Computed values

trigonal TaTi2C2Si (P-3m1), neutral B interstitial, supercell of 48 atoms | GGA-PBEsol | density of states within about 0.4 eV of the Fermi energy 0.314 states/eV per atom